First-principles data

r²SCAN gives Sr2CaGa [P4/mmm] a mean atoms-in-molecules (AIM) basin volume for Sr of 25.9 Å3, a mean atoms-in-molecules (AIM) basin volume for Ca of 55.1 Å3 and a mean atoms-in-molecules (AIM) basin volume for Ga of 48.4 Å3. r²SCAN predicts that farringtonite Mg3(PO4)2 [#14] has a mean atoms-in-molecules (AIM) basin volume for Mg of 5.0 Å3, a mean atoms-in-molecules (AIM) basin volume for P of 2.7 Å3 and a mean atoms-in-molecules (AIM) basin volume for O of 16.9 Å3. r2SCAN+U gives MnCrTi3(PO4)6 [P1] a mean atoms-in-molecules (AIM) basin volume for Mn of 11.8 Å3, a mean atoms-in-molecules (AIM) basin volume for Cr of 6.9 Å3, a mean atoms-in-molecules (AIM) basin volume for Ti of 6.7 Å3, a mean atoms-in-molecules (AIM) basin volume for P of 2.8 Å3 and a mean atoms-in-molecules (AIM) basin volume for O of 15.7 Å3. r²SCAN gives orthorhombic Ba4GaGe3 [#25] a mean atoms-in-molecules (AIM) basin volume for Ba of 31.9 Å3, a mean atoms-in-molecules (AIM) basin volume for Ga of 34.3 Å3 and a mean atoms-in-molecules (AIM) basin volume for Ge of 35.9 Å3.